Computed values

OH-terminated anatase TiO2(001) (4.7 terminal OH nm⁻²), surface Ti atom (bonded to 5 O, and to O of the adsorbate; 1.6 Å below the adsorbate-free surface's top heavy atom) beside intact adsorbed acetylacetone (enol), surface concentration Γ = 0.78 nm⁻²; PBEsol ΔSCF on r2SCAN+rVV10 geometries (remark: the real surface's full reconstruction is left out; its calibration, in a metal, may not carry over; less sure, as electrons probably drifted into a level that the hole pulls down; less sure for a transition metal in a compound); Ti 2p3/2 core-level binding energy (CLBE, from the surface's pre-adsorption vacuum level, aligned to one measured peak): 463.09 eV